{"compound": "freestanding (-111)-oriented monoclinic Hf0.5Zr0.5O2 (P21/c) thin film with a thickness of 5 cation layers", "system": "Hf and Zr in alternate planes, with 1 × (O replaced by 2 Cl) on each face per 44 Å² cell", "method": "r²SCAN+rVV10", "remark": "not checked against measurements", "surface excess stress parallel to the cell edge of length 6.73 Å (positive values indicate tension) [N/m]": 0.84, "surface stress component perpendicular to the 6.73 Å axis (positive in tension) [N/m]": 1.63, "absolute in-plane shear surface stress parallel to the 6.73 Å cell edge [N/m]": 0.02}